Calculated properties

DFT-r2SCAN run on orthorhombic TlSeCN (Pbcm) finished: electronic permittivity = 4.95
DFT-r2SCAN run on Ba2ThTiO6 (R-3) finished: electronic permittivity = 4.74, lowest optical vibration at Γ = 26 cm⁻¹, highest vibration at Γ, with the longitudinal shift = 759 cm⁻¹, mean frequency of the polar vibrations = 139 cm⁻¹